With GFN1-xTB (tight binding), we obtain for 2H-tungsten diselenide (ε_biax = +2.4% in the (0001) plane) a lowest Γ-point phonon frequency excluding acoustic modes (imaginary reported as negative) of 20.85 cm^-1.
Calculations on trigonal Te in P3121 (+0.5% biaxial strain in the (10-10) plane) with SevenNet-0+D3(BJ) (machine-learned potential) (remark: doubtful) yield a lowest Γ-point phonon frequency excluding acoustic modes (imaginary reported as negative) of 40.52 cm^-1.